First-principles data

Task: estimate the PBEsol result for Rb2LaBiTe4 (P2/m, #10) (remark: without LO-TO splitting).
Answer: highest-frequency Γ mode without LO–TO splitting 139 1/cm

Task: estimate the HISS result for CoB (Pnma) (-0.8% biaxial strain in the (001) plane) (remark: without LO-TO splitting).
Answer: highest-frequency Γ mode without LO–TO splitting 763 1/cm